We ran PBEsol on trigonal SnPdNiIn in #156 (fixed AgNiPdSn cell) and found that its mean distance to the nearest neighbour is 2.555 Å and its mean distance from the In site to its 12 nearest neighbours is 2.967 Å.

We ran r2SCAN on In2GaAsSb2 in Imm2 (+3.6% biaxial strain in the (010) plane, other dimensions held) and found that its mean distance to the nearest neighbour is 2.686 Å, its shortest distance from In to its first shell of neighbours is 2.697 Å and its longest distance from In to its first shell of neighbours is 2.886 Å.

We ran LDA on CoNi3Ge8 in P4/mmm (on the lattice of CoNi3Si8) and found that its mean distance to the nearest neighbour is 2.299 Å and its mean distance from the Ge site to its first shell of neighbours is 2.459 Å.

We ran PBEsol on tetragonal Al2FeLa3O9 in #123 (under biaxial strain of -3.6% in the (001) plane, other dimensions fixed) and found that its mean distance to the nearest neighbour is 1.984 Å, its shortest distance from O to its first shell of neighbours is 1.819 Å and its longest distance from O to its first shell of neighbours is 1.928 Å.

When orthorhombic TaScB4 in #47 (fixed ScVB4 cell) is calculated with PBE, the mean distance to the nearest neighbour is 1.976 Å and the mean distance from the Ta site to its 12 nearest neighbours is 2.406 Å.

When trigonal ordered AlSe0.75S0.25 in #156 (under biaxial strain of +3% in the (0001) plane, other dimensions fixed) is calculated with PBE+D3(BJ), the mean distance to the nearest neighbour is 2.451 Å, the shortest distance from Al to its first shell of neighbours is 2.388 Å and the longest distance from Al to its first shell of neighbours is 2.568 Å.

We ran PBEsol on monoclinic W3ZrHf4C8 in #8 (under biaxial strain of +2.4% in the (001) plane, other dimensions fixed) and found that its mean distance to the nearest neighbour is 2.238 Å, its shortest distance from W to its first shell of neighbours is 2.154 Å and its longest distance from W to its first shell of neighbours is 2.394 Å.

When a sheet of MgCaCl4 is calculated with PBE, the mean distance to the nearest neighbour is 2.575 Å, the height between the outermost atoms is 2.823 Å, the lattice constant a is 3.880 Å, the lattice constant b is 6.779 Å and the mean distance from the Ca site to its 6 nearest neighbours is 2.737 Å.

We ran PBE on rhombohedral Al4C3 (under biaxial strain of +1.6% in the (0001) plane, other dimensions fixed) and found that its mean distance to the nearest neighbour is 1.990 Å, its shortest distance from C to its first shell of neighbours is 1.933 Å and its longest distance from C to its first shell of neighbours is 2.208 Å.

We ran LDA on trigonal CrTiTaC in #164 (fixed TaVCrC cell) and found that its mean distance to the nearest neighbour is 2.210 Å and its mean distance from the Ti site to its 3 nearest neighbours is 2.076 Å.

When rhombohedral ordered Hf0.4Ti0.6N in #166 (uniaxially strained by -1.5% along [0001], zero transverse strain) is calculated with PBE, the mean distance to the nearest neighbour is 2.167 Å, the shortest distance from Ti to its first shell of neighbours is 2.138 Å and the longest distance from Ti to its first shell of neighbours is 2.162 Å.

We ran PBEsol on Cd4Hg2SeS5 in P3m1 (+4.5% biaxial strain in the (11-20) plane, other dimensions held) and found that its mean distance to the nearest neighbour is 2.608 Å, its shortest distance from Hg to its first shell of neighbours is 2.612 Å and its longest distance from Hg to its first shell of neighbours is 2.634 Å.

We ran PBEsol on B2 YZn in Pm-3m (+2% biaxial strain in the (111) plane, other dimensions held) and found that its mean distance to the nearest neighbour is 3.048 Å, its shortest distance from Zn to its first shell of neighbours is 3.048 Å and its longest distance from Zn to its first shell of neighbours is 3.102 Å.

When orthorhombic Au2FeMn in #47 (fixed MnFePt2 cell) is calculated with PBEsol, the mean distance to the nearest neighbour is 2.652 Å and the mean distance from the Au site to its 12 nearest neighbours is 2.680 Å.

When Ge2ZrO6 in Immm (on the lattice of Hf2ZrO6) is calculated with PBE, the mean distance to the nearest neighbour is 2.142 Å and the mean distance from the Ge site to its 8 nearest neighbours is 2.183 Å.

We ran PBE on hexagonal AlNiZr in #189 (fixed YNiAl cell) and found that its mean distance to the nearest neighbour is 2.707 Å and its mean distance from the Zr site to its 11 nearest neighbours is 3.021 Å.

We ran PBEsol on Hf2Zr2CN3 in R3m (+3% uniaxial strain along [0001], other dimensions held) and found that its mean distance to the nearest neighbour is 2.276 Å, its shortest distance from Hf to its first shell of neighbours is 2.246 Å and its longest distance from Hf to its first shell of neighbours is 2.338 Å.

We ran PBEsol on Hf3Ru3As2P in P-6 (+3% biaxial strain in the (11-20) plane, other dimensions held) and found that its mean distance to the nearest neighbour is 2.566 Å, its shortest distance from Hf to its first shell of neighbours is 2.734 Å and its longest distance from Hf to its first shell of neighbours is 3.571 Å.

When hexagonal VCrS4 in #187 (strained +6.75% in shear between [11-20] and [0001]) is calculated with PBE+D3(BJ), the mean distance to the nearest neighbour is 2.307 Å, the shortest distance from Cr to its first shell of neighbours is 2.290 Å and the longest distance from Cr to its first shell of neighbours is 2.295 Å.

We ran PBEsol on rhombohedral ordered YIn0.5Ga0.5O3 in #146 (fixed Sc2InGaO6 cell) and found that its mean distance to the nearest neighbour is 1.992 Å and its mean distance from the Y site to its 6 nearest neighbours is 2.186 Å.

When tetragonal TiNbSr2O6 in #123 (under biaxial strain of +3% in the (110) plane, other dimensions fixed) is calculated with PBEsol, the mean distance to the nearest neighbour is 2.167 Å, the shortest distance from O to its first shell of neighbours is 2.012 Å and the longest distance from O to its first shell of neighbours is 2.040 Å.

When rhombohedral ordered Sn0.5Ge0.5 in #166 (under biaxial strain of +3% in the (0001) plane, other dimensions fixed) is calculated with PBEsol, the mean distance to the nearest neighbour is 2.598 Å, the shortest distance from Ge to its first shell of neighbours is 2.487 Å and the longest distance from Ge to its first shell of neighbours is 2.708 Å.

We ran PBE+D3(BJ) on monoclinic SbAs7 in #6 (under biaxial strain of +1.5% in the (100) plane, other dimensions fixed) and found that its mean distance to the nearest neighbour is 2.567 Å, its shortest distance from Sb to its first shell of neighbours is 2.704 Å and its longest distance from Sb to its first shell of neighbours is 2.708 Å.

We ran rev-vdW-DF2 on orthorhombic SbB7N8 in #38 (fixed AlB7N8 cell) and found that its mean distance to the nearest neighbour is 1.456 Å and its mean distance from the Sb site to its 3 nearest neighbours is 1.922 Å.